Computed values

Calculations on AlAsF6 [R-3] with derived from diffusion Monte Carlo on cohesion (with LDA's fixed nodes) and from the RPA on formation and cohesion (on r²SCAN's orbitals) yield a shortfall of the RPA's cohesive energy of 0.22 eV per atom.